Simulation summary

| compound | space group | system | method | result |
|---|---|---|---|---|
| BeNb<sub>2</sub>Si | Amm2, orthorhombic | - | r2SCAN | magnetization M 0.00 Bohr magnetons per atom |
| IrCdIn | Pmmm | (010) surface | r2SCAN | workfunction 4.04 eV |